DFT results

Crystal  Symmetry  System  Theory  Remark  PAW-sphere p spin population of the atom [electrons]
monoclinic zirconia  -  Nb-Y pair (Nb_{Zr}–Y_{Zr}), charge +1, spin 1/2, about C1 symmetry, nucleus: O with 3 Zr at 2.03 to 2.17 Å, 2.77 Å from the atom with the most spin  HSE06  -  0.050
alpha-alumina  R3̄c  substitutional Rh on the Al site, charge +1, spin 1/2, about C1 symmetry, nucleus: O with 3 Al at 1.86 to 2.00 Å and 1 Rh at 1.95 Å, 1.95 Å from the atom with the most spin  HSE06  -  0.034
orthorhombic hafnium oxide (HfO₂)  Pca2₁  Sr-Sr pair (Sr_{Hf}–Sr_{Hf}), charge 0, spin 1, about C1 symmetry, nucleus: O with 2 Hf at 2.02 to 2.07 Å, 1 O at 2.23 Å and 1 Sr at 2.57 Å, 3.14 Å from the atom with the most spin  HSE06  the electron may be partly the host's own  0.432
aluminum nitride (AlN)  -  Y-N pair (Y_{Al}–Nᵢ), charge +1, spin 1, about C1 symmetry, nucleus: N with 1 N at 1.25 Å, 2 Al at 1.88 to 1.95 Å and 1 Y at 2.39 Å, part of the defect, 1.25 Å from the atom with the most spin  HSE06  -  0.445
gallium nitride (GaN)  -  Cd-In pair (Cd_{Ga}–In_{Ga}), charge +1, spin 1, about C1 symmetry, nucleus: N with 3 Ga at 1.93 to 1.95 Å and 1 Cd at 2.20 Å, 3.54 Å from the atom with the most spin  HSE06  -  0.288
cubic boron nitride (BN)  F4̄3m  Si-vacancy pair (Si_{B}–V_{B}), charge -1, spin 1/2, about Cs symmetry, nucleus: N with 4 B at 1.56 to 1.58 Å, 2.43 Å from the atom with the most spin, mean of 2 alike  HSE06  -  0.032